Simulation summary

At the r2SCAN+rVV10 level, Au₂Cu₂Se₇ in P-1 shows an electrons per atom (filled shells, Cu 3d) of 9.7, a band centre from the valence band top (filled shells, Cu 3d) of -1.97 eV, an electrons per atom (filled shells, Au 5d) of 9.3, a band centre from the valence band top (filled shells, Au 5d) of -4.81 eV, an electrons per atom (filled shells, Se 4p) of 4.4 and a band centre from the valence band top (filled shells, Se 4p) of -3.38 eV.